First-principles data

Compound & Space group & System & Functional & Result & observed \\
\hline
orthorhombic KHoTi$_2$O$_6$ & #26 & - & r2SCAN & ρ$_{calc}$ 5.71 g/cm^3; signed distance to the hull of all other phases (positive above) 11 meV atom⁻¹ & - \\
monoclinic Sn$_5$S$_2$Br$_6$ & #12 & - & r²SCAN+rVV10 & ρ$_{calc}$ 4.90 g/cm^3; signed distance to the hull of all other phases (positive above) 12 meV atom⁻¹; cohesive energy per atom 3.22 eV/atom & - \\
tetragonal LaNbN$_2$S & #99 & - & PBE & ρ$_{calc}$ 5.34 g/cm^3; signed distance to the hull of all other phases (positive above) 69 meV atom⁻¹; cohesive energy per atom 6.34 eV/atom & - \\
tetragonal Li$_2$BaGeSe$_4$ & #121 & - & r2SCAN & ρ$_{calc}$ 4.33 g/cm^3; signed distance to the hull of all other phases (positive above) -24 meV atom⁻¹; cohesive energy per atom 3.74 eV/atom & density 4.431 g/cm³ (tetragonal, calculated from X-ray cell) \\
hexagonal TlAs$_4$O$_6$Br & #191 & - & rev-vdW-DF2 & ρ$_{calc}$ 5.08 g/cm^3; signed distance to the hull of all other phases (positive above) -2 meV atom⁻¹ & - \\
monoclinic Li$_3$Ti$_2$O$_5$ & #12 & - & PBEsol & ρ$_{calc}$ 3.83 g/cm^3; DOS at the Fermi level 0.19 per eV per atom & - \\
rocksalt ZrC & #225 & - & r2SCAN & ρ$_{calc}$ 6.55 g/cm^3; cohesive energy per atom 7.65 eV/atom; DOS at the Fermi level 0.13 per eV per atom & density 6.5 g/cm³, cohesive energy 1530 kJ/mol (B1) \\
rhombohedral Y$_2$Cd$_{14}$Zn$_3$ & #166 & no spin & r2SCAN & ρ$_{calc}$ 8.17 g/cm^3; cohesive energy per atom 1.61 eV/atom; DOS at the Fermi level 0.255 per eV per atom & - \\